Calculated properties

Task: estimate the r2SCAN result for tetragonal Gd$_{2}$IrAl$_{4}$Ge$_{2}$ (gadolinium iridium aluminum germanide) (I4/mmm).
Answer: Bader volume averaged over Gd sites 19.1 Å^3, Bader volume averaged over Ir sites 41.3 Å^3, Bader volume averaged over Al sites 8.3 Å^3 and Bader volume averaged over Ge sites 31.1 Å^3

Task: estimate the r2SCAN result for CaGaSbO5 (C2/c).
Answer: Bader volume averaged over Ca sites 12.4 Å^3, Bader volume averaged over Ga sites 8.8 Å^3, Bader volume averaged over Sb sites 8.7 Å^3 and Bader volume averaged over O sites 14.4 Å^3

Task: estimate the r2SCAN result for monoclinic ZrTi$_{2}$Pd$_{4}$Sb$_{4}$ (zirconium titanium palladium antimonide) (Pm).
Answer: Bader volume averaged over Zr sites 15.1 Å^3, Bader volume averaged over Ti sites 11.9 Å^3, Bader volume averaged over Pd sites 19.7 Å^3 and Bader volume averaged over Sb sites 25.5 Å^3

Q: What does r2SCAN give for monoclinic intermetallic La$_{6}$CoPd$_{2}$ (P2$_{1}$/c)?
A: The Bader volume averaged over La sites is 30.6 Å^3, the Bader volume averaged over Co sites is 23.6 Å^3 and the Bader volume averaged over Pd sites is 33.6 Å^3.

Q: What does r2SCAN+rVV10 give for monoclinic PaOCl (C2/m)?
A: The Bader volume averaged over Pa sites is 20.3 Å^3, the Bader volume averaged over O sites is 11.4 Å^3 and the Bader volume averaged over Cl sites is 30.0 Å^3.

Q: What does r2SCAN+U give for trigonal Ag$_{2}$FeScO$_{4}$ (silver iron scandium oxide) (P-3m1)?
A: The Bader volume averaged over Ag sites is 19.3 Å^3, the Bader volume averaged over Fe sites is 8.0 Å^3, the Bader volume averaged over Sc sites is 8.1 Å^3 and the Bader volume averaged over O sites is 12.6 Å^3.

Q: What does r2SCAN+U give for monoclinic Ba$_{3}$Ti$_{4}$O$_{9}$ (barium titanium oxide) (C2)?
A: The Bader volume averaged over Ba sites is 22.2 Å^3, the Bader volume averaged over Ti sites is 8.4 Å^3 and the Bader volume averaged over O sites is 12.9 Å^3.

Task: estimate the r2SCAN result for rhombohedral dysprosium(III) oxide (Dy$_{2}$O$_{3}$) (R-3c).
Answer: Bader volume averaged over Dy sites 13.9 Å^3 and Bader volume averaged over O sites 14.9 Å^3

Task: estimate the r2SCAN+rVV10 result for C7H10Cl3NO4 (P31).
Answer: Bader volume averaged over C sites 6.9 Å^3, Bader volume averaged over H sites 5.2 Å^3, Bader volume averaged over O sites 17.1 Å^3, Bader volume averaged over N sites 9.7 Å^3 and Bader volume averaged over Cl sites 28.6 Å^3

Q: What does r2SCAN+rVV10 give for Na2SnGeBr6 (R3)?
A: The Bader volume averaged over Na sites is 9.6 Å^3, the Bader volume averaged over Sn sites is 25.7 Å^3, the Bader volume averaged over Ge sites is 20.0 Å^3 and the Bader volume averaged over Br sites is 41.1 Å^3.

Task: estimate the r2SCAN+rVV10 result for monoclinic Rb$_{3}$La$_{2}$YTe$_{6}$ (rubidium lanthanum yttrium telluride) (C2/m).
Answer: Bader volume averaged over Rb sites 30.1 Å^3, Bader volume averaged over La sites 23.8 Å^3, Bader volume averaged over Y sites 17.0 Å^3 and Bader volume averaged over Te sites 52.7 Å^3

Q: What does r2SCAN+rVV10 give for C12H16N6NiO2S2 (P-1)?
A: The Bader volume averaged over Ni sites is 8.7 Å^3, the Bader volume averaged over C sites is 9.6 Å^3, the Bader volume averaged over O sites is 16.8 Å^3, the Bader volume averaged over N sites is 15.2 Å^3, the Bader volume averaged over H sites is 5.2 Å^3 and the Bader volume averaged over S sites is 30.5 Å^3.

Q: What does r2SCAN give for cubic intermetallic ScHfRhPd (F-43m)?
A: The Bader volume averaged over Sc sites is 10.3 Å^3, the Bader volume averaged over Hf sites is 14.1 Å^3, the Bader volume averaged over Rh sites is 23.6 Å^3 and the Bader volume averaged over Pd sites is 21.9 Å^3.

Task: estimate the r2SCAN result for Sr2Ni3AgAs4 (P-4m2).
Answer: Bader volume averaged over Sr sites 17.4 Å^3, Bader volume averaged over Ni sites 14.3 Å^3, Bader volume averaged over Ag sites 18.7 Å^3 and Bader volume averaged over As sites 21.6 Å^3

Task: estimate the r2SCAN result for trigonal BaInNpO$_{6}$ (barium indium neptunium oxide) (P-31c).
Answer: Bader volume averaged over Ba sites 26.3 Å^3, Bader volume averaged over In sites 12.0 Å^3, Bader volume averaged over Np sites 13.3 Å^3 and Bader volume averaged over O sites 17.0 Å^3

Q: What does r2SCAN+rVV10 give for Dy6NiCl10 (P-1)?
A: The Bader volume averaged over Dy sites is 17.0 Å^3, the Bader volume averaged over Ni sites is 27.7 Å^3 and the Bader volume averaged over Cl sites is 31.5 Å^3.